Calculated properties

r²SCAN run on SnZnSe2 (Pmmn), neutral interstitial O atom, 32-atom cell (remark: doubtful: the moment doesn't fit the electron count, so bands are partly filled on this k-mesh) finished: net spin moment of the cell = 0.887 μB, largest spin moment on one atom = 0.095 μB
r2SCAN+SOC run on BaLa3(110) (P4/mmm), 13.1 Å film finished: surface energy = 0.56 J/m2
DFT-LDA run on Y4SbAsSe2 (P2/m), Ge substituting for As, 1 in 4 finished: density of states within about 0.4 eV of the Fermi level = 0.343 states/eV per atom
HSE run on Ti3Si5C8 (Cm), P-for-Si substitution (site 5 of 5), 1 in 10 (remark: doubtful: it includes the strain energy of another functional's geometry) finished: substitution energy = 1.07 eV
PBEsol+D3(BJ) run on MgZn5S5Se (Pm) finished: computed widest gap near the Fermi level = 1.749 eV, computed gap between filled and empty levels = 1.749 eV
HSE run on SrSiO3 (strontium metasilicate) (R-3m) (remark: doubtful: two programs disagree under PBEsol) finished: hole mass (harmonic mean over directions) = 1.337 m_e
r2SCAN+D3(BJ) run on ordered Hf0.5Zr0.5S1.5Se0.5 (C2/m), atomically thin sheet, 3 layers finished: computed smallest direct gap = 1.144 eV
DFT-LDA run on At, sheet finished: ionization energy = 6.11 eV